First-principles data

We ran HSE06 hybrid DFT on Nb on Zr's site next to a vacancy of O in monoclinic ZrO2 (space group P21/c) (charge 0, spin 1/2, on the O site with 4 Zr at a mean 2.21 Å, about C1 symmetry, nucleus: Zr with 6 O at 2.04 to 2.25 Å, 3.46 Å from the atom with the most spin) (remark: not checked against measurements) and found that its C_Q(⁹¹Zr) is -42.2 MHz and its asymmetry parameter η is 0.10.
We ran DD-PBE0 on HSE06 geometries on Al(Zr)–V(O) in HfZrO4 (space group Pc) (polar orthorhombic phase, Hf and Zr in alternate (001) planes, charge 0, spin 1/2, on the O site with 2 Hf and 2 Zr at a mean 2.19 Å, about C1 symmetry, nucleus: Zr with 6 O at 2.04 to 2.24 Å, with the most spin) (remark: not checked against measurements) and found that its C_Q(⁹¹Zr) is -46.0 MHz.